| formula | symmetry | system | functional | result |
|---|---|---|---|---|
| tetragonal Heusler Rh<sub>2</sub>MnSb | - | - | PBE | magnetic moment 1.06 μB/atom |
| Li<sub>5</sub>AlO<sub>4</sub> | Pmmn, no. 59 | - | PBEsol | computed band gap 4.94 eV |
| Li<sub>2</sub>(N<sub>3</sub>)Cl | C222, no. 21 | - | PBE | bulk modulus 13 GPa |
| thiospinel ZnCo<sub>2</sub>S<sub>4</sub> | - | - | r2SCAN | energy given off on taking up O2 3.72 eV per molecule; mass that the first step takes up as O2 20.5 % |
| CrAsTe<sub>3</sub> | C2/m, no. 12 | - | r²SCAN+rVV10 | formation energy -0.24 eV/atom |
| SmLuO<sub>3</sub> | Pnma, no. 62 | - | PBE | density 9.39 g/cm³; energy above competing phases 101 meV/atom |
| La<sub>4</sub>N<sub>2</sub>Se<sub>3</sub> | C2/m, no. 12 | - | PBE | volume 27.1 Å³/atom |
| half-Heusler LaAuPb | - | - | PBE | density 10.11 g/cm³; cohesive energy 4.16 eV/atom; states at Fermi level 0.02 per eV per atom |
| BiMnO<sub>3</sub> | Pna2<sub>1</sub>, no. 33 | - | r2SCAN | formation energy -1.67 eV/atom |
| Ca3Fe2O4Br2 | I4/mmm | - | r²SCAN+rVV10 | formation energy -2.32 eV/atom |
| Cs<sub>2</sub>RbMnCl<sub>6</sub> | I4/m, no. 87 | - | r²SCAN+rVV10 | formation energy -2.01 eV/atom |
| VTcF<sub>6</sub> | R-3, no. 148 | element: V | r²SCAN+U+V | mean U by linear response in r2SCAN 6.86 eV; mean V to the ligands by linear response in r2SCAN 1.75 eV |
| VOF | P2<sub>1</sub>/m, no. 11 | - | r²SCAN+rVV10 | magnetic moment 0.67 μB/atom |
| Sn2(PO4)I | Ama2 | - | r²SCAN+rVV10 | shear modulus 17 GPa; Young's modulus 44 GPa |
| Cs<sub>2</sub>TlSrBr<sub>5</sub> | C2/m, no. 12 | - | r2SCAN | density 3.68 g/cm³; energy above competing phases 40 meV/atom; cohesive energy 3.23 eV/atom |
| La<sub>2</sub>LuCl<sub>9</sub> | P6<sub>3</sub>, no. 173 | - | r2SCAN | electronic permittivity by r2SCAN 2.96 |
| Li<sub>3</sub>YAs<sub>2</sub> | P-3m1, no. 164 | - | PBE | volume 17.6 Å³/atom |
| CuTe<sub>2</sub>Cl | P2<sub>1</sub>/c, no. 14 | - | PBE | formation energy -0.29 eV/atom |
| K2Au7As4 | C2 | - | r2SCAN | density 8.44 g/cm³; energy above competing phases 35 meV/atom; cohesive energy 3.08 eV/atom; states at Fermi level 0.06 per eV per atom |
| BeB<sub>2</sub>O<sub>3</sub>F<sub>2</sub> | R3, no. 146 | start: r²SCAN | GW (G₀W₀@r²SCAN) | computed band gap 11.80 eV |
| LaBi<sub>2</sub>O<sub>4</sub>Cl | P4/mmm, no. 123 | - | r²SCAN+rVV10 | density 7.75 g/cm³; energy above competing phases -45 meV/atom; cohesive energy 4.97 eV/atom |
| GdScSi | I4/mmm, no. 139 | - | r2SCAN | density 5.49 g/cm³; energy above competing phases -37 meV/atom; cohesive energy 4.97 eV/atom; states at Fermi level 0.45 per eV per atom |
| Na<sub>3</sub>NbO<sub>4</sub> | P2/c, no. 13 | no spin | r2SCAN | computed least direct gap 4.51 eV |
| Mg<sub>6</sub>CoNi<sub>2</sub> | C222, no. 21 | - | PBE | formation energy -0.10 eV/atom |
| Rb<sub>2</sub>AgH<sub>3</sub> | P2<sub>1</sub>/c, no. 14 | - | r2SCAN | density 3.36 g/cm³; cohesive energy 2.07 eV/atom |
| CsHg4Sb3 | P4/mmm | - | r2SCAN | magnetic moment 0.00 μB/atom |
| SrCaCu<sub>4</sub>S<sub>4</sub> | P-3m1, no. 164 | - | r²SCAN+rVV10 | density 4.82 g/cm³; energy above competing phases 29 meV/atom; cohesive energy 4.40 eV/atom |
| Mn<sub>3</sub>In<sub>2</sub>TeO<sub>12</sub> | C2, no. 5 | - | r2SCAN | magnetic moment 0.17 μB/atom |
| TlF | Fm-3m, no. 225 | - | r²SCAN+rVV10 | magnetic moment 0.00 μB/atom |
| Ni<sub>2</sub>FeOF<sub>5</sub> | Pmn2<sub>1</sub>, no. 31 | - | r²SCAN+U | formation energy -2.24 eV/atom |
| Cs<sub>5</sub>(O<sub>2</sub>)F<sub>5</sub> | C2/m, no. 12 | - | HSE06+D3 | magnetic moment 0.17 μB/atom |
| UIr<sub>2</sub>Be<sub>2</sub> | I4/mmm, no. 139 | - | r2SCAN | volume 14.7 Å³/atom |